Computed values

We ran vdW-DF2 on tetragonal LiZn2InSe4 [I-42m, no. 121] and found that its hole mass (harmonic mean over directions) is 0.290 m_e.

When rhombohedral K3RbSeTe [R3m, no. 160] is calculated with DFT (LDA) (remark: doubtful), the hole mass (harmonic mean over directions) is 3.765 m_e.